Formula, Space group, System, Theory, Theoretical energy gap [eV], expt.
GeBiInTe4, P2, -, DFT-HSE06, 0.00, -
CuCrO2, C2/m, -, optB86b-vdW, 1.27, CuCrO2 (R-3m): band gap 3.2 eV
27R-SiC, -, +2.4% biaxial strain in the (0001) plane, WC, 1.74, "unstrained SiC (2H, P63mc): band gap 3.33 eV"
YGaO3, R32, on the lattice of YAlO3, DFT-r2SCAN, 4.17, -